{"formula": "CsPtNpS3", "sg": "Cmcm", "xc": "r²SCAN+rVV10", "⟨q_Bader⟩(Cs) [e]": 0.81, "⟨q_Bader⟩(Pt) [e]": -0.10, "⟨q_Bader⟩(Np) [e]": 1.92, "⟨q_Bader⟩(S) [e]": -0.88}